DFT results

[r²SCAN+rVV10//rev-vdW-DF2] H2O coadsorbed with EtCp on Ir(211) (EtCp preadsorbed at 1.6 nm⁻²), lateral cell area: 1.82 nm² (remark: the same calculation in rev-vdW-DF2 missed its lab check on clean surfaces; the clean surface's cell may differ in width): change in adsorbate binding energy from the clean surface (positive = weakened, negative = strengthened) = 0.10 eV
[rev-vdW-DF2] MoCl4 on CH3-covered, Si-terminated Mo3Si(110) (CH3 coverage 7.4 nm⁻²), lateral cell area: 1.35 nm² (remark: this method missed its lab check on clean surfaces; it may split as it lands; the layer has a lower arrangement that the search missed; it binds differently on the clean surface): change in adsorbate binding energy from the clean surface (positive = weakened, negative = strengthened) = 2.93 eV
[rev-vdW-DF2] H2O on N(CH3)2/Mo(110) at a precoverage of 4.5 N(CH3)2/nm², lateral cell area: 1.12 nm² (remark: this method missed its lab check on clean surfaces; it binds differently on the clean surface): change in adsorbate binding energy from the clean surface (positive = weakened, negative = strengthened) = 0.43 eV
[optB88-vdW//rev-vdW-DF2] NH2/Rh(211) precovered with hfac at a density of 1.7 nm⁻², 1.78 nm² cell, hfac: hexafluoroacetylacetonate (remark: the same calculation in rev-vdW-DF2 missed its lab check on clean surfaces; the layer has a lower arrangement that the search missed; the search may have missed a lower arrangement of the layer; the clean surface's cell may differ in width): change in adsorbate binding energy from the clean surface (positive = weakened, negative = strengthened) = -0.10 eV
[optB88-vdW//rev-vdW-DF2] CHOH adsorbed on Ru(0001) precovered with 5.9 O per nm², 1.02 nm² cell (remark: the same calculation in rev-vdW-DF2 missed its lab check on clean surfaces; an adsorbed state may be short-lived): change in adsorbate binding energy from the clean surface (positive = weakened, negative = strengthened) = 0.03 eV
[r²SCAN+rVV10//rev-vdW-DF2] SiH3N(CH3)2 adsorbed on Si-terminated C54-TiSi2(111) precovered with 8.8 Br per nm², 1.36 nm² cell (remark: the same calculation in rev-vdW-DF2 missed its lab check on clean surfaces; the surface itself rearranges; an adsorbed state may be short-lived; it may split as it lands; the layer has a lower arrangement that the search missed; may include a further rebuilding of the surface; the layer is metastable; it binds differently on the clean surface): change in adsorbate binding energy from the clean surface (positive = weakened, negative = strengthened) = 0.63 eV